Mo(110), with half a layer of O in threefold hollows (2×1), C atom (in C13H17HfO; bonded to 3 H and O) of reacted Hf(MeCp)2Me(OMe) (split into C13H17HfO (on Mo and O) and CH3 (on Mo)), coverage 0.55 per nm² by r²SCAN+rVV10 (remark: other products may be lower) -> shortest bond length C-H 1.09 Å, longest bond length C-H 1.10 Å, bond length C-O 1.42 Å, height above the adsorbate-free surface's top heavy atom 2.0 Å